DFT results

With r²SCAN, we obtain for AuAg2In4 in C2/m a K0 of 66 GPa.

Calculations on Sr2SeI2 in R-3m with LDA yield a K0 of 24 GPa.

With PET-MAD-S 1.6 (machine-learned potential), we obtain for La4PSe3 in I4/mmm a K0 of 70 GPa.

Calculations on ZnPo in F-43m with HSE06 yield a K0 of 41 GPa.

With PBEsol, we obtain for BiNbO4 in I41/amd a K0 of 122 GPa.

Calculations on Zr3TaGa2 in P-3m1 with PET-OMat-S (machine-learned potential) yield a K0 of 117 GPa.

Calculations on Hf2SnSe6 in P-31m with r2SCAN+D3(BJ) yield a K0 of 32 GPa.

With r²SCAN, we obtain for Sc2Ag2Cu2MgIn in P-4m2 (on the lattice of Sc2Ag2Cu2InGa) a K0 of 111 GPa.

With PBEsol, we obtain for SrNi2P2 in I4/mmm a K0 of 64 GPa.

Calculations on Pd6CoAl2 in Fmmm with PBEsol (remark: not the ground state) yield a K0 of 184 GPa.

Calculations on C15 HfNi2 in Fd-3m with PET-OMat-S (machine-learned potential) yield a K0 of 174 GPa.

With PET-MAD-S 1.6 (machine-learned potential), we obtain for La2Pt4InSi3 in P-4m2 a K0 of 120 GPa.

With PET-OMat-S (machine-learned potential), we obtain for TbPtAs in F-43m a K0 of 103 GPa.

With SevenNet-0 (machine-learned potential), we obtain for Ir5Ni3 in Cmmm a K0 of 300 GPa.

Calculations on Y2CoPt in P4/mmm (using the Y2CoNi cell parameters) with SevenNet-l3i5 (machine-learned potential) yield a K0 of 115 GPa.

With r²SCAN, we obtain for LuScSb in I4/mmm a K0 of 76 GPa.

Calculations on W2SSe3 in P3m1 with r2SCAN+D3(BJ) yield a K0 of 56 GPa.

Calculations on AgPd2Zn in P4/mmm (started as Cmmm) with r²SCAN yield a K0 of 148 GPa.

With MACE-MPA-0 (machine-learned potential), we obtain for Ga5P2As2Sb in C2 a K0 of 67 GPa.

Calculations on Au8Zn2Ga in C2/m with r²SCAN yield a K0 of 112 GPa.

With PET-OMat-S (machine-learned potential), we obtain for LaAg2Sn2 in I4/mmm a K0 of 64 GPa.

Calculations on Hf3TiRh4Ge4 in Pm with PET-OMat-S (machine-learned potential) yield a K0 of 169 GPa.

Calculations on Co2Sb3 in R-3c with PET-OMat-S (machine-learned potential) yield a K0 of 97 GPa.

Calculations on Rb2MgH4 in I4/mmm (on the lattice of Cs2MgH4) with AM05 yield a K0 of 8 GPa.

With SevenNet-0 (machine-learned potential), we obtain for Cu8In2Sb in C2/m (remark: doubtful) a K0 of 100 GPa.

With PET-OMat-S (machine-learned potential), we obtain for BaLaAl2O6 in P4/mmm a K0 of 164 GPa.

With SevenNet-l3i5 (machine-learned potential), we obtain for Fe3NiSi4 in R3 a K0 of 217 GPa.

With MACE-MPA-0 (machine-learned potential), we obtain for MgBeSnPbAs4 in C2 (C2 order) a K0 of 56 GPa.

With MACE-MPA-0 (machine-learned potential), we obtain for Rh4Ni2Pd3 in Immm a K0 of 197 GPa.

With PET-OMat-S+D3(BJ) (machine-learned potential), we obtain for AlS2 in P-1 (remark: doubtful: it relaxed to a cell whose proportions differ from the given one's by over 8%) a K0 of 25 GPa.

Calculations on Y3CoInS7 in P63 with SevenNet-0 (machine-learned potential) yield a K0 of 54 GPa.

Calculations on Rb2PdSSe in C2/m (ordering with C2/m symmetry, 50% of pairs unlike) with PET-MAD-S 1.6 (machine-learned potential) yield a K0 of 33 GPa.